Calculated properties

## clean Mo(110) surface, reaction Mo(CO)6 → Mo(CO)5* + CO* at a full inhibitor layer of methanethiol (bound by MeSH → CH3S* + ½ H2; 7.8 per nm²), less one molecule per cell,, 1.54 nm² cell, gas at 10 Pa
transition-state theory on rev-vdW-DF2//r²SCAN+rVV10 results
remark: not checked against measurements; from a constrained structure, not a true saddle; other bonds change too; the inhibitors move aside, over an unknown barrier; with estimated vibrations
log10 of the first-order rate constant for reaction of the adsorbed species, in s⁻¹, at 250 °C: -7.0

## a-Si3N4 with 4.3 NH2/nm² and 4.3 NH/nm², reaction N-H* + Ru(PhEt)(Et-chd) → N-Ru(Et-chd)(PhEt·H)* (Ru(PhEt)(Et-chd) = (1-ethyl-1,4-cyclohexadiene)(ethylbenzene)ruthenium), 1.16 nm² cell, gas at 10 Pa
transition-state theory on ωB97M-V//r²SCAN+rVV10 results
remark: r2SCAN+rVV10 missed its lab check on sticking probabilities; a lower path may exist; crowded by its periodic images; its edge-sharing tetrahedra may be unusually reactive; one patch of a glass that a learned potential made; the adsorbed and transition states count from slightly different forms of the surface; the reference surface relaxed to a lower form; the slab has a lower form; with estimated vibrations
log10 of the first-order rate constant for reaction of the adsorbed species, in s⁻¹, at 250 °C: -10.5

## bare Ru(0001), reaction [C5H6O2]H* + Ru(EtCp)(dmpd) → [C5H6O2]Ru(EtCp)* + Hdmpd (Ru(EtCp)(dmpd) = (2,4-dimethylpentadienyl)(ethylcyclopentadienyl)ruthenium) at a full inhibitor layer of acetylacetone (enol) (bound by Hacac → C5H7O2* + ½ H2; 2.5 per nm²), 1.57 nm² cell, gas at 10 Pa
transition-state theory on rev-vdW-DF2//r²SCAN+rVV10 results
remark: not checked against measurements; from a constrained structure, not a true saddle; the top may be a constrained point on the way into the layer; with estimated vibrations
log10 of the first-order rate constant for reaction of the adsorbed species, in s⁻¹, at 250 °C: -5.3

## clean W(110) surface, reaction [S]* + Hf(NMe2)4 → NMe2* + [S]Hf(NMe2)3* (Hf(NMe2)4 = tetrakis(dimethylamido)hafnium) at a full inhibitor layer of butanethiol (bound by BuSH → C4H9* + S* + ½ H2; 2.7 per nm²), 1.48 nm² cell, gas at 10 Pa
transition-state theory on rev-vdW-DF2//r²SCAN+rVV10 results
remark: not checked against measurements; from a constrained structure, not a true saddle; with estimated vibrations
log10 of the first-order rate constant for reaction of the adsorbed species, in s⁻¹, at 250 °C: -1.6

## model native oxide of Mo: a-MoO3, 4.1 OH nm⁻², reaction O-[C3H9Si]* + MoO2Cl2 → O-MoOCl2(O[C3H9Si])* at a full inhibitor layer of (dimethylamino)trimethylsilane (bound by SiMe3(NMe2) + H* → SiC3H9* + C2H7N; 2.7 per nm²), 1.46 nm² cell, gas at 10 Pa
transition-state theory on HSE06-D3(BJ)//r²SCAN+rVV10 results
remark: not checked against measurements; from a constrained structure, not a true saddle; one patch of a glass that a learned potential made; with estimated vibrations
log10 of the first-order rate constant for reaction of the adsorbed species, in s⁻¹, at 400 °C: 5.9

## amorphous Al2O3 with 7.2 OH per 100 Å² of surface, reaction Hf(NEtMe)4 → Hf(NEtMe)3* + NEtMe* (Hf(NEtMe)4 = tetrakis(ethylmethylamido)hafnium), 2.22 nm² cell, gas at 10 Pa
transition-state theory on HSE06-D3(BJ)//r²SCAN+rVV10 results
remark: r2SCAN+rVV10 missed its lab check on sticking probabilities; includes a surface proton's move; one patch of a glass that a learned potential made; the slab has a lower form; with estimated vibrations
log10 of the first-order rate constant for reaction of the adsorbed species, in s⁻¹, at 250 °C: 3.7

## amorphous HfO2 with 6.7 OH per nm², reaction O-H* + HfCp2Cl2 → O-Hf(C5H5)2Cl* + HCl (HfCp2Cl2 = dichlorobis(cyclopentadienyl)hafnium) at a full inhibitor layer of acetylacetone (enol) (bound by Hacac + OH* → C5H7O2* + H2O; 3.3 per nm²), less one molecule per cell,, 1.19 nm² cell, gas at 10 Pa
transition-state theory on ωB97M-V//r²SCAN+rVV10 results
remark: not checked against measurements; a higher saddle may lie on the way; from a constrained structure, not a true saddle; one patch of a glass that a learned potential made; the true top may be higher; with estimated vibrations
log10 of the first-order rate constant for reaction of the adsorbed species, in s⁻¹, at 250 °C: -16.6

## amorphous SiO2 with 4.1 OH per 100 Å² of surface, reaction O-[C8H11O2Si]* + Ru(EtCp)2 → O-Ru(EtCp)* + [C8H11O2Si]EtCp (Ru(EtCp)2 = bis(ethylcyclopentadienyl)ruthenium) at a full inhibitor layer of trimethoxy(phenyl)silane (bound by SiPh(OMe)3 + H* → SiC8H11O2* + CH4O; 2.1 per nm²), 1.45 nm² cell, gas at 10 Pa
transition-state theory on ωB97M-V//r²SCAN+rVV10 results
remark: not checked against measurements; a higher saddle may lie on the way; from a constrained structure, not a true saddle; one patch of a glass that a learned potential made; the slab has a lower form; with estimated vibrations
log10 of the first-order rate constant for reaction of the adsorbed species, in s⁻¹, at 250 °C: -27.3

## bare TiN(100), reaction [C6H6N]* + MoCl5 → Cl* + [C6H6N]MoCl4 at a full inhibitor layer of aniline (bound by aniline → C6H6N* + ½ H2; 4.5 per nm²), 1.78 nm² cell, gas at 10 Pa
transition-state theory on rev-vdW-DF2//r²SCAN+rVV10 results
remark: not checked against measurements; from a constrained structure, not a true saddle; its electronic state is in doubt; other bonds change too; the adsorbed precursor is ionized, so this holds only at about one per cell; the top may be a constrained point on the way into the layer; with estimated vibrations
log10 of the first-order rate constant for reaction of the adsorbed species, in s⁻¹, at 400 °C: -4.0

## amorphous Ta2O5 with 4.7 OH per 100 Å² of surface, reaction O-H* + MoO2Cl2 → O-MoOCl2(OH)* at a full inhibitor layer of butylphosphonic acid (bound by BuPO3H2 + OH* → PC4H10O3* + H2O; 4.7 per nm²), less one molecule per cell,, 1.27 nm² cell, gas at 10 Pa
transition-state theory on ωB97M-V//r²SCAN+rVV10 results
remark: not checked against measurements; a surface atom is drawn up, over an unknown barrier; an unconfirmed saddle; one patch of a glass that a learned potential made; the reference layer relaxed to a lower form; the slab has a lower form; with estimated vibrations
log10 of the first-order rate constant for reaction of the adsorbed species, in s⁻¹, at 400 °C: -7.0

## bare Cu(111), reaction [C6H6N]* + TaCl5 → Cl* + [C6H6N]TaCl4 at a full inhibitor layer of aniline (bound by aniline → C6H6N* + ½ H2; 5.4 per nm²), 1.48 nm² cell, gas at 10 Pa
transition-state theory on rev-vdW-DF2//r²SCAN+rVV10 results
remark: not checked against measurements; a lower path may exist; an inhibitor lifts off the surface, over an unknown barrier; from a constrained structure, not a true saddle; the top may be a constrained point on the way into the layer; with estimated vibrations
log10 of the first-order rate constant for reaction of the adsorbed species, in s⁻¹, at 400 °C: -35.2